an O vacancy with added 2 H near the interface of amorphous Al2O3 on amorphous InGaZnO4 (5.1 Å into the amorphous Al2O3 from interface 2) was studied in HISS (remark: one site in one model; includes a wider rearrangement of the stack; a lower structure may be missing; the passivant doesn't stay bonded at the defect; an unsure charge correction; not checked against measurements), where its ΔE_pass relative to H2 molecules, E_F at mid-gap of a-InGaZnO4 (negative = exothermic) equals -3.55 eV.

tantalum disilicide [P6222] (0.2 at.% Ta-rich) was studied in r2SCAN + transition-state theory with r2SCAN vibrations (remark: this method missed its lab check on diffusion in compounds; a lower path may exist), where its in-plane (basal) diffusion activation energy Q of Si at 300 °C (net atomic transport, not tracer) equals 1.51 eV, its log10 of the mass-transport (not tracer) diffusion coefficient of Si in cm²/s at 100 °C in the basal plane equals -23.3, its log10 of the mass-transport (not tracer) diffusion coefficient of Si in cm²/s at 300 °C in the basal plane equals -16.2, its log10 of the mass-transport (not tracer) diffusion coefficient of Si in cm²/s at 400 °C in the basal plane equals -14.2, its pre-exponential factor of the net-transport (non-tracer) diffusion coefficient of Si in the basal plane equals 0.001 cm²/s and its ΔV* for Si diffusion ⊥ c (net transport, not tracer) equals 0.74 atomic volumes.

Within TASK on r2SCAN geometries, InAs (F-43m) with Zn on 6.25% of the In sites (1.1×10²¹ cm⁻³) (periodic array of neutral dopants, at the undoped r2SCAN+rVV10 lattice, no spin-orbit coupling) (remark: the same calculation in HSE06 missed its lab check) is found to have an upward shift of the absorption onset energy of 0.571 eV, a hole effective mass from the plasma frequency of 0.488 m_0 and an unscreened plasma frequency of 1.77 eV.

An O atom (bonded to 3 Zn; to 1 In and 3 Zn without the defect; 2.88 Å from the defect) at interstitial H (charge -1; as a hydroxyl; nearest metals In at 2.3 Å, Zn at 2.4 Å, Zn at 2.5 Å, Zn at 2.5 Å and Zn at 2.6 Å) in amorphous In-Zn oxide (In:Zn = 1:5) was studied in LAK on r2SCAN geometries (remark: such values missed their lab check; a learned potential made the glass; metals trap two of the electrons, and in HSE06 such forms are almost never as stable as charge +1), where its NQCC C_Q for ¹⁷O equals 2.91 MHz.

Randomly placed interstitial C atoms in Co [P63/mmc] (3.1 per 100 lattice sites, begun with parallel moments) was studied in DFT-PBEsol, where its mean absolute value of the on-site magnetic moments m_i equals 1.47 Bohr magnetons and its largest local magnetic moment magnitude equals 1.67 Bohr magnetons.

BF2* dissociation to BF* + F* at the (211) surface of rhodium was studied in harmonic transition-state theory on RPBE//rev-vdW-DF2, where its base-10 logarithm of the forward reaction rate constant in s⁻¹ at 200 °C equals 3.0, its base-10 logarithm of the forward reaction rate constant in s⁻¹ at 300 °C equals 4.7, its base-10 logarithm of the forward reaction rate constant in s⁻¹ at 400 °C equals 5.9 and its common logarithm of the rate constant of the back reaction in s⁻¹ per site, at 300 °C and unit coverages equals 4.0.

Within r2SCAN+rVV10, monoclinic HfO2 (P21/c) (lattice-matched to the polar phase's (011) plane under -2% biaxial strain, in its own preferred orientation by energy) (remark: not checked against measurements) is found to have a calculated band-gap energy of 4.8 eV.

an O vacancy in amorphous In-Ga-Zn oxide (In:Ga:Zn = 4:1:1) was studied in DD-PBE0 (remark: a learned potential made the glass; not checked against measurements; only 8 of 28 sites gave a value; in r2SCAN it would probably ionise first at most sites; a larger cell would probably lower r2SCAN's barrier at most sites), where its SD over sites of the lowest one-hop vacancy diffusion barrier, charge state 0 equals 0.77 eV.

Within harmonic transition-state theory on r2SCAN+rVV10//rev-vdW-DF2, SiI2(ads) → SiI(ads) + I(ads) on Si-terminated IrSi(011) (axes b < a < c) (remark: the same calculation in rev-vdW-DF2 missed its lab check on barriers) is found to have a base-10 logarithm of the forward reaction rate constant in s⁻¹ at 200 °C of 9.8, a base-10 logarithm of the forward reaction rate constant in s⁻¹ at 300 °C of 10.3, a base-10 logarithm of the forward reaction rate constant in s⁻¹ at 400 °C of 10.6 and a log10 of the reaction probability per gas-surface collision at 300 °C of 0.0.

Within PBE0-D3(BJ), the gas-phase reaction Ir(MeCp)(cod) → Ir(cod) + MeCp (cod: 1,5-cyclooctadiene) (remark: not checked against measurements) is found to have a BDE_298 of 461.8 kJ mol⁻¹ and an entropy of reaction, ΔS_rxn (T = 298 K, P = 1 bar) of 218 J/(mol K).

The reaction HfCp(OMe)3 → HfC8H12O3* + H* + H* (in which further bonds part too; HfCp(OMe)3 = (cyclopentadienyl)trimethoxohafnium) on bare (110) face of tungsten (1.13 nm² surface unit cell) was studied in r2SCAN+rVV10 (remark: this method missed its lab check on barriers), where its reaction barrier from the adsorbed state equals 0.56 eV and its E_TS − E(separated reactants) equals -3.29 eV.

gaseous SiBr3I (N2 bath gas at 100 Pa, reactant at 10 Pa) was studied in unimolecular rate theory on PBE0-D3(BJ) (remark: the same calculation in ωB97M-V missed its lab check on main-group rates), where its lg(k_upper / s⁻¹) at 100 °C, one-step unimolecular decomposition, sum over channels equals -22.4, its lg(k_upper / s⁻¹) at 200 °C, one-step unimolecular decomposition, sum over channels equals -14.7, its lg(k_upper / s⁻¹) at 300 °C, one-step unimolecular decomposition, sum over channels equals -9.8, its lg(k_upper / s⁻¹) at 400 °C, one-step unimolecular decomposition, sum over channels equals -6.5 and its temperature at which the upper bound on the total single-step unimolecular decomposition rate constant reaches 0.01 s⁻¹ equals 620 °C.

Within PBE0-D3(BJ) on r2SCAN+rVV10 geometries, one H2 molecule in amorphous SiO2 with one OH group per six Si atoms (Si36O75H6 model) (lowest-energy site in one cell, centered 3.18 Å from the nearest atom of the pristine glass, shortest contact H–O 2.96 Å) (remark: not checked against measurements; the glass is a bond-switching model) is found to have a binding energy of the dissolved species in the host (free gas as zero, negative if bound) of -0.16 eV.

The reaction [C6H6N]* + Mo(CO)6 → [C6H6N]Mo(CO)5* + CO at a full inhibitor layer of aniline (bound by aniline + OH* → C6H6N* + H2O; 4.5 per nm²), less one molecule per cell, on amorphous Al2O3 with 7.2 OH per nm² (1.11 nm² cell, gas at 10 Pa) was studied in transition-state theory on rev-vdW-DF2//r2SCAN+rVV10 (remark: not checked against measurements; one patch of a glass that a learned potential made; the slab has a lower form; with estimated vibrations), where its Arrhenius activation energy of the reaction from the adsorbed state at 250 °C equals 1.91 eV, its log10(k/s⁻¹) from the adsorbed state at 250 °C equals -6.1, its log k_b (base 10, backward reaction, s⁻¹) at 250 °C equals 6.0 and its log10 of the reactive sticking coefficient at 250 °C equals -19.6.

Tetrakis(tert-butoxo)hafnium adsorbed on a full inhibitor layer of acetic acid (bound by AcOH + NH2* → C2H3O2* + NH3; 4.3 per nm²) on amorphous Si3N4 with 4.3 NH2 and 4.3 NH per nm² (1.16 nm² cell) was studied in ωB97M-V//r2SCAN+rVV10 (remark: not checked against measurements; crowded by its periodic images; one patch of a glass that a learned potential made; the slab has a lower form), where its molecular adsorption energy, E(surface + molecule) − E(surface) − E(molecule) equals -1.13 eV.

Within r2SCAN+rVV10, diffusion of the Mo self-interstitial along the coincidence interface of tetragonal MoSi2(110) with two sheets of graphene (coincidence lattice of 4:13 surface meshes, azimuthal rotation 13.9°, graphene strained by 2.1% and 1.8%) (remark: the same calculation in r2SCAN missed its lab check; an idealized interface) is found to have a point-defect segregation energy from bulk MoSi2 (negative if exothermic) of -7.14 eV.

Within r2SCAN molecular dynamics, one impact of a neutral 66 eV Ar atom on (0001) graphite surface (incident along the normal, on a line that passes 0.70 Å from C at the top and 0.72 Å from C at the top, slab at 0 K) (remark: the whole top sheet rose, which only so small a cell allows; one trajectory, not a mean) is found to have a final kinetic energy of the remaining atoms after 701 fs of 24.51 eV, a final potential energy gain after 701 fs of 21.36 eV and a total energy absorbed by the damping that represents the bulk at the final time of 701 fs of 21.07 eV.

A top Al atom (originally bonded to 5 F) carrying 1 PMe3 on (11-20) surface of α-AlF3 (surface unit cell of 1.39 nm²) was studied in r2SCAN+rVV10, where its net Bader charge on the Al atom equals 2.60 e, its total ligand charge from Bader analysis equals 0.13 e, its outward movement of the Al atom equals 0.20 Å, its d_min(Al–surface) equals 1.85 Å and its number of bonds still linking the Al atom to the surface equals 4.

The reaction BH2* → BH* + H* (decomposition of an adsorbed fragment; the group's H moves to a surface Ge atom that is three or more bonds from its site, and its B atom bonds to a surface Ge atom that is two bonds from its site) at the two atoms of one dimer (Ge-BH2 and Ge-H) on otherwise bare Ge(001)-(2×1) strained −1.5% in plane (surface cell area 2.48 nm²) was studied in rev-vdW-DF2//r2SCAN+rVV10 (remark: not checked against measurements; a state with two lone dangling bonds may have a lower, spin-polarized form; the surface rearranged as it relaxed), where its reaction energy (negative = exothermic) equals 0.84 eV.

Within r2SCAN ΔSCF on r2SCAN+rVV10 geometries, a C atom (bonded to 3 H and N; one of 2 alike) of intact adsorbed 1,3-dimethylimidazol-2-ylidene on dried a-SiO2 slab with a free OH coverage of 1.4 nm⁻² and strained Si exposed at the surface (surface coverage 0.69 nm⁻²) (remark: not checked against measurements; one small patch, and a learned potential made the glass; the surface is metastable, as it has a lower form) is found to have a core-level C 1s binding-energy shift (relative to C bonded to 3 H and N in gaseous IMe) of 0.56 eV, an initial-state part of the C 1s shift (relative to C bonded to 3 H and N in gaseous IMe) of 1.32 eV and a final-state (screening) part of the C 1s shift (relative to C bonded to 3 H and N in gaseous IMe) of -0.76 eV.

Within r2SCAN+rVV10, the reaction Ta-O + H2O → Ta-OH + H-O of one molecule with one Ta-O bond in a-Ta2O5 (site selected as typical, Ta–O distance 1.81 Å, first shell of 5 O for the attacked Ta and 2 Ta for the leaving O, Ta–O–Ta = 141°) (remark: a learned potential made the glass; the attacked bond doesn't fully break) is found to have a change in zero-point energy from the isolated gas molecule and empty glass to the transition state of 0.02 eV and a ΔZPE of reaction (vs. free molecule + bare glass) of 0.11 eV.

Within r2SCAN-D4//ωB97X-D3(BJ), the gas-phase dissociative ionization e⁻ + Co(SiH3)(CO)3 → Co(CO)3⁺ + SiH3 + 2 e⁻ (remark: not checked against measurements; the double hybrid and the other functionals disagree) is found to have a thermochemical threshold E_th(0 K) of 10.12 eV.

A Zn atom (bonded to 4 O; 3.24 Å from the defect) at an O vacancy holding one H (charge -1; as H on metal; the missing O was bonded to 2 Ga and 1 Zn; nearest metals Ga at 1.6 Å, Zn at 1.6 Å, Ga at 1.9 Å, Zn at 3.6 Å and Ga at 3.8 Å) in amorphous InGaZnO4 was studied in DFT-r2SCAN (remark: not checked against measurements; a learned potential made the glass; metals trap two of the electrons, and in HSE06 such forms are almost never as stable as charge +1; includes a lasting rearrangement of the glass; without the cell's charged background, about 0.2 eV higher per unit of positive charge; with the core hole its sign may differ), where its initial-state chemical shift of the Zn 1s binding energy from its mean in the defect-free film equals 0.06 eV and its initial-state ΔBE(Zn 1s) vs. the same atom without the defect equals 0.17 eV.

Within r2SCAN+rVV10//rev-vdW-DF2, CH2CN adsorbed on Cu(111) (remark: the same calculation in rev-vdW-DF2 missed its lab check) is found to have an E_form (ref. CH4(g), NH3(g), H2(g)) of 3.86 eV.